Sr₂HfNbO₆ (I4/m) (-0.75% biaxial strain in the (100) plane) was studied in r2SCAN, where its density of states within about 0.2 eV of the Fermi energy equals 0.251 states/eV per atom, its strain energy equals 1.700 meV per atom and its average of the two in-plane principal stresses (tension taken as positive) equals -2.583 GPa.
Mg₂Zn₃SeTe₄ (R3m) was studied in PBE+D3(BJ), where its calculated band gap E_g equals 0.62 eV.
Within SCAN, nickeline (NiAs) (P63/mmc) is found to have a density of states within about 0.2 eV of the Fermi energy of 0.529 states/eV per atom and an average Fermi velocity of 5.831 10⁵ m/s.
Within PBE, ZrTaSi₂ (Pmmm) (at 8 GPa) is found to have a longest Ta bond length in the first coordination shell of 2.639 Å and a volumetric strain of -5.079 %.
CoNi2Sn6 (I4/mmm) (-1.6% biaxial strain in the (001) plane) was studied in PBEsol, where its density of states within about 0.2 eV of the Fermi energy equals 0.379 states/eV per atom, its strain energy equals 6.010 meV per atom and its average of the two in-plane principal stresses (tension taken as positive) equals -3.008 GPa.
Mo₂CrN₃ (P-6m2) was studied in PBE, where its density of states within about 0.2 eV of the Fermi energy equals 0.629 states/eV per atom.
Within RPBE, GaAlN2 (P3m1) is found to have a volume per atom of 11.4 Å³ per atom.
Within PBEsol, Au₄CuAgSn₆ (P3m1) is found to have a density of states within about 0.4 eV of the Fermi energy of 0.339 states/eV per atom.
MnFePdNi5 (P4/mmm) (-0.8% biaxial strain in the (100) plane) was studied in PBEsol, where its density of states within about 0.2 eV of the Fermi energy equals 0.705 states/eV per atom, its electron spin polarization in an energy window around E_F equals -38.03 %, its maximum atom-resolved spin moment equals 3.435 μ_B, its strain energy equals 1.365 meV per atom and its average of the two in-plane principal stresses (tension taken as positive) equals -2.375 GPa.
Al₄P₂AsSb (R3m) was studied in PBEsol, where its incompressibility equals 72 GPa.
Na₂TaNbO₆ (P4/mmm) was studied in PBE, where its frequency of the lowest Γ-point optical mode (negative values denote imaginary frequencies) equals -175.5 cm⁻¹, its average high-frequency dielectric constant equals 5.690, its n_∞ (orientational average) equals 2.385 and its optical anisotropy Δn (n_e − n_o) equals -0.006.
Within PBEsol, SiSn (P3m1) is found to have a volume per atom of 26.8 Å³ per atom.